Within r²SCAN, Cu2Al2Se3S (C2) is found to have an average electron effective mass of 0.18 m₀.

PbGe2Si3N8 (R-3m) was studied in vdW-DF3-opt1, where its orientationally averaged effective hole mass (harmonic average) equals 0.966 m₀.

InAuI2 (C2/m) was studied in GGA-PBEsol, where its volume equals 37.7 Å³/atom.

ScGaTe3 (Cmc21) was studied in PET-OMat-S+D3(BJ) (machine-learned potential) (remark: without LO-TO splitting), where its top zone-centre optical mode equals 246 cm^-1.